First-principles data

Within HSE06 hybrid DFT, FeOs2RuAl8 in Pm (remark: doubtful: it includes the strain energy of another functional's geometry) is found to have an energy of mixing ΔE_mix (reference states: OsRuAl₄ and FeOsAl₄, both in space group Pmc21) of -7.038 meV atom⁻¹.